Computed values

## La2NiGe3 (Fmmm, orthorhombic)
r²SCAN results
elastic constant (C11): 182 GPa
elastic constant (C12): 45.9 GPa
elastic constant (C13): 58.2 GPa
elastic constant (C22): 139 GPa
elastic constant (C23): 42.0 GPa
elastic constant (C33): 184 GPa